crystal & space group & case & experimental value & theory & computed band-gap energy [eV] \\
\hline
Be₃HgTe₄ & P4̄3m, no. 215 & biaxial ε∥ = +1.5%, (110) plane & - & HSE06 & 1.7 \\
Ba₅Se₄Te & Immm, no. 71 & - & - & SCAN+rVV10 & 2.1 \\
CaBO₃ & P1, no. 1 & - & - & DD-PBE0+SOC & 7.8 \\
HfNbFe & Imma & - & - & GGA-PBEsol & 0.0 \\
W₃CuAl₂ & P2/m, no. 10 & - & - & GGA-PBEsol & 0.0 \\
AlB₇N₈ & P3m1, no. 156 & biaxial ε∥ = +0.5%, (0001) plane & - & RS-DDH & 5.1 \\
Ca₂Pt₅AuAl₄ & Cmmm, no. 65 & +1.5% strain applied along the [001] axis & - & GGA-PBEsol & 0.0 \\
AgInSnSe4 & I-4 & - & AgInSnSe4 (tetragonal): band gap = 0.94 eV & M06-HF & 6.5 \\